Simulation summary

H-transfer step from adsorbed CH₃CH₂I to the Mo(110) surface, CH₃CH₂I* → CH₂CH₂I* + H* by optB88-vdW//rev-vdW-DF2 (remark: not checked against measurements) => ΔE_rxn (species adsorbed separately) 0.39 eV